Computed values

When an O atom (bonded to 2 In and 2 Ga; to 2 In and 1 Ga without the defect; 3.05 Å from the defect) at an O vacancy holding two H (charge +2; as one H on metal and a hydroxyl; the missing O was bonded to 2 In, 1 Ga and 1 Zn; nearest metals Zn at 2.0 Å, Ga at 2.1 Å, In at 2.5 Å, In at 2.9 Å and Ga at 3.2 Å) in amorphous InGaZnO_x (In/Ga/Zn molar ratio 1/2/1) is calculated with DFT (r2SCAN) (remark: such values missed their lab check; a learned potential made the glass), the ¹⁷O quadrupolar coupling constant C_Q is -3.46 MHz and the η$_Q$ is 0.23.

We ran ωB97M-V without VV10//ωB97X-D3(BJ) on gaseous ZnCl(NEtMe) (name: chloro(ethylmethylamido)zinc) (remark: not checked against measurements) and found that its mean static electronic polarizability volume α′ is 12.8 Å^3.